- Ir2Ni (Immm, No. 71): rev-vdW-DF2 DOS near EF (about ±0.2 eV) 1.128 states/eV per atom, mean Fermi velocity ⟨vF⟩ 3.594 10⁵ m/s
- Ca2RhIn3 (R-3m, No. 166), neutral calcium on the rhodium site, 24-atom cell: optB88-vdW DOS near EF (about ±0.4 eV) 0.529 states/eV per atom
- Ca3Ag2F8 (P2/m, No. 10), (0 0 1)-oriented surface, 9.6 Å film: LDA calculated minimum direct energy gap 2.339 eV
- YAgS2 (P212121, No. 19): r²SCAN cell parameter a 4.081 Å, unit-cell parameter b 6.596 Å, lattice parameter c 13.21 Å
- Mn2CoAl (F-43m), Au substituting for Al, 12.5% Au: PBEsol+DMFT highest long-lived on-site d-electron moment in the paramagnetic (PM) phase 3.250 Bohr magnetons, largest instantaneous d-shell moment m_inst 3.483 Bohr magnetons
- WC-type RuB, magnesium incorporated on the ruthenium sublattice, 1 in 18: MS-PBEl DOS near EF (about ±0.4 eV) 0.285 states/eV per atom
- Ta3Nb5As3P5 (Cm, No. 8), neutral phosphorus on the arsenic site (site 2 of 3), 32-atom cell: r²SCAN average displacement of first-nearest-neighbor atoms away from the defect site -0.046 Å, max. displacement of host atoms 0.049 Å
- TaGe (P213, No. 198), (0 0 1)-oriented surface, 10.2 Å film: r²SCAN mean NN distance 2.623 Å, geometric slab thickness excluding atomic radii 8.847 Å, shortest interatomic distance 2.594 Å
- Sr2FeO3Cl (P4/nmm, No. 129), nitrogen incorporated on the oxygen sublattice (next to 1 Fe), 8.33% N: r²SCAN cell parameter a 3.934 Å, lattice parameter c 14.37 Å, average nearest-neighbor distance at the doped site 1.760 Å, volume change per atom -0.079 %
- Ge6Si3C (Cm, No. 8), bismuth incorporated on the germanium sublattice (site 3 of 6), 1 in 18: MVS DOS near EF (about ±0.4 eV) 0.164 states/eV per atom
- ZrAu2Al (Fm-3m): HSE06 (remark: doubtful) DOS near EF (about ±0.2 eV) 0.273 states/eV per atom
- CuBiS2 (Fdd2, No. 43), (1 0 0)-oriented surface, 3.8 Å film: vdW-DF3-opt1 (remark: doubtful: it includes the strain energy of another functional's geometry) specific surface energy 0.29 J/m2
- Sn4Se3S (Cm, No. 8): LDA (remark: doubtful: it includes the strain energy of another functional's geometry) ΔH_mix relative to SnSe (Cmcm) and SnS (Cmcm) 5.196 meV/atom
- TlCuHfS3 (Cmcm, No. 63), (1 1 0)-oriented surface, 10.6 Å film: r²SCAN calculated band-gap energy 1.28 eV
- TlGaSe2 (I4/mcm, No. 140), (1 0 0)-oriented surface, 15.9 Å film: LDA (remark: doubtful: it includes the strain energy of another functional's geometry) specific surface energy 0.27 J/m2
- ZrRuNiIn (F-43m, No. 216), vanadium incorporated on the zirconium sublattice, 1 in 8: HSE06 DOS near EF (about ±0.4 eV) 0.567 states/eV per atom
- Au7Ag6 (R-3m, No. 166), (10-11)-oriented surface, 4.6 Å film: GGA-PBEsol (remark: doubtful) workfunction 4.97 eV
- TaRh3 (P63/mmc, No. 194): SOGGA formation energy from the elements -0.59 eV per atom
- AlInGa2PSb3 (Pm, No. 6): r²SCAN theoretical density 4.984 g/cm^3, mean NN distance 2.547 Å, cell parameter a 7.448 Å, unit-cell parameter b 4.294 Å, lattice parameter c 7.485 Å, β (conventional cell) 109.5 deg
- LaAu6 (C2/c): r2SCAN+SOC DOS near EF (about ±0.4 eV) 0.377 states/eV per atom
- MgAgCu2 (I-4m2, No. 119): r²SCAN cell parameter a 3.860 Å, lattice parameter c 7.769 Å
- Sr4PbO6 (R-3c, No. 167): MN15 median energy of optical excitations 11.20 eV
- RuIrO4 (Cmmm), neutral O interstitial, 24-atom cell, from the pure elements: SevenNet-l3i5 (machine-learned potential) energy of formation 2.28 eV
- Pb8Se3S5 (P2/m, No. 10): r²SCAN median energy of optical excitations 3.144 eV